DFT results

Q: What does r2SCAN+U give for the (11-1) surface of TiO2 (space group C2/m) (on: cation)?
A: The H2O adsorption energy at a metal or metalloid cation site is -0.92 eV, the NH3 adsorption energy at a metal or metalloid cation site is -1.21 eV and the relative energy of adsorption ΔE_ad(H2O) − ΔE_ad(NH3) at a surface metal or metalloid ion is 0.28 eV.

Q: What does r2SCAN+U give for the (1 1 1) surface of Mo3Ir2O12 (space group P2_13) (on: cation)?
A: The H2O adsorption energy at a metal or metalloid cation site is -1.83 eV, the NH3 adsorption energy at a metal or metalloid cation site is -2.51 eV and the relative energy of adsorption ΔE_ad(H2O) − ΔE_ad(NH3) at a surface metal or metalloid ion is 0.68 eV.

Task: estimate the DFT-r2SCAN result for the (11-1) surface of monoclinic ZrO2 (space group P21/c) (remark: with the H2O split).
Answer: H2O adsorption energy at a metal or metalloid cation site -1.38 eV and relative energy of adsorption ΔE_ad(H2O) − ΔE_ad(NH3) at a surface metal or metalloid ion -0.25 eV

Task: estimate the DFT-r2SCAN result for the (001) surface of Ti4TaNbO13 (space group P2/m) (on: cation).
Answer: H2O adsorption energy at a metal or metalloid cation site -0.62 eV, NH3 adsorption energy at a metal or metalloid cation site -0.84 eV and relative energy of adsorption ΔE_ad(H2O) − ΔE_ad(NH3) at a surface metal or metalloid ion 0.21 eV

Task: estimate the DFT-r2SCAN result for the (01-18) surface of PbTcO3 (space group R-3c) (on: cation) (remark: with the H2O split).
Answer: H2O adsorption energy at a metal or metalloid cation site -0.37 eV

Task: estimate the DFT-r2SCAN result for the (123) surface of Ce7Y2Pt2Pa2O24 (space group Immm) (remark: with the H2O split).
Answer: H2O adsorption energy at a metal or metalloid cation site -2.00 eV and relative energy of adsorption ΔE_ad(H2O) − ΔE_ad(NH3) at a surface metal or metalloid ion 0.40 eV

Q: What does DFT-r2SCAN give for the (0 0 1) surface of TaCuO3 (space group C2/m) (on: cation)?
A: The H2O adsorption energy at a metal or metalloid cation site is -1.32 eV, the NH3 adsorption energy at a metal or metalloid cation site is -1.71 eV and the relative energy of adsorption ΔE_ad(H2O) − ΔE_ad(NH3) at a surface metal or metalloid ion is 0.39 eV.

Q: What does DFT-r2SCAN give for the (2 1 1) surface of Ti4PtO10 (space group I4_1/a) (on: cation)?
A: The H2O adsorption energy at a metal or metalloid cation site is -1.45 eV, the NH3 adsorption energy at a metal or metalloid cation site is -2.30 eV and the relative energy of adsorption ΔE_ad(H2O) − ΔE_ad(NH3) at a surface metal or metalloid ion is 0.85 eV.

Q: What does DFT-r2SCAN give for the (1 1 0) surface of boron arsenate (space group C222_1)?
A: The H2O adsorption energy at a metal or metalloid cation site is -0.78 eV.

Q: What does r2SCAN+U give for the (0001) surface of NiAs2O6 (space group P-31m) (on: cation)?
A: The H2O adsorption energy at a metal or metalloid cation site is -1.31 eV, the NH3 adsorption energy at a metal or metalloid cation site is -1.58 eV and the relative energy of adsorption ΔE_ad(H2O) − ΔE_ad(NH3) at a surface metal or metalloid ion is 0.27 eV.

Task: estimate the DFT-r2SCAN result for the (1 0 0) surface of V3CoO9 (space group C2/c).
Answer: H2O adsorption energy at a metal or metalloid cation site -1.19 eV, NH3 adsorption energy at a metal or metalloid cation site -1.92 eV and relative energy of adsorption ΔE_ad(H2O) − ΔE_ad(NH3) at a surface metal or metalloid ion 0.73 eV

Task: estimate the r2SCAN+U result for the (01-12) surface of alpha-chromic oxide (on: cation).
Answer: H2O adsorption energy at a metal or metalloid cation site -1.34 eV, NH3 adsorption energy at a metal or metalloid cation site -1.45 eV and relative energy of adsorption ΔE_ad(H2O) − ΔE_ad(NH3) at a surface metal or metalloid ion 0.10 eV